ordered Si0.5Ge0.5SSe (space group P1)
functional: RPA@r2SCAN
formation energy referenced to the Cc phases of GeSSe and SiSSe: -1.186 meV atom⁻¹